| formula | case | functional | remark | formation energy (charge -1) [eV] | formation energy (charge -2) [eV] |
|---|---|---|---|---|---|
| O interstitial in amorphous In-Zn-O (In:Zn = 1:3) | at a site where it rests at charge 0 as a peroxide ion, with O bonded to Zn at 2.07 Å, In at 2.28 Å, In at 2.41 Å, and O bonded to Zn at 2.05 Å, Zn at 2.10 Å, In at 2.22 Å, Fermi level at the conduction band minimum, against ½O2 | HSE06 (relaxed in HSE06) | a learned potential made the glass; not checked against measurements, and a related check on crystals missed; one site in one model | 0.20 | -0.60 |